Computed values

YK2BiSeS3 (space group Pm), on the lattice of YTl2BiSeS3 by DFT-r2SCAN (remark: without LO-TO splitting) -> highest zone-center phonon frequency 254 cm⁻¹
MgCd2ZnO4 (space group R3m), +5.4% shear strain between [0001] and [11-20] by MACE-MPA-0 (machine-learned potential) (remark: without LO-TO splitting) -> highest zone-center phonon frequency 555 cm⁻¹
ordered WSi0.5Ge0.5 (space group P2/m, monoclinic) by DFT-HSE06 (remark: without LO-TO splitting) -> highest zone-center phonon frequency 379 cm⁻¹
CsRbMg2Sb2 (space group P4mm, tetragonal) by DFT-r2SCAN (remark: without LO-TO splitting) -> highest zone-center phonon frequency 259 cm⁻¹
MgLa2Y (space group P4/mmm, tetragonal) by DFT-HSE06 (remark: without LO-TO splitting) -> highest zone-center phonon frequency 182 cm⁻¹
Hf5TiS6 (space group P-62m, hexagonal), (0001)-plane biaxial strain: +1% by DFT-PBEsol (remark: without LO-TO splitting) -> highest zone-center phonon frequency 361 cm⁻¹
Cu2GaBS4 (space group I-42m, tetragonal) by MACE-MPA-0 (machine-learned potential) (remark: without LO-TO splitting) -> highest zone-center phonon frequency 539 cm⁻¹
Ge2Zn3O5 (space group Cm, monoclinic) by DFT-HSE06 (remark: without LO-TO splitting) -> highest zone-center phonon frequency 680 cm⁻¹
kotulskite (PdTe), under uniaxial strain of -1.2% in the [1-100] direction by DFT-HSE06 (remark: without LO-TO splitting) -> highest zone-center phonon frequency 180 cm⁻¹
YInSe3 (space group Pnma, orthorhombic) by DFT-r2SCAN (remark: without LO-TO splitting) -> highest zone-center phonon frequency 217 cm⁻¹
PdSi2 (space group Fm-3m, cubic), with the lattice vectors of NiSi2 by vdW-DF-C09 (remark: without LO-TO splitting) -> highest zone-center phonon frequency 392 cm⁻¹
CoNi3Cu2Sn2 (space group Fmmm, orthorhombic), pressurized to 3 GPa by DFT-r2SCAN (remark: without LO-TO splitting) -> highest zone-center phonon frequency 277 cm⁻¹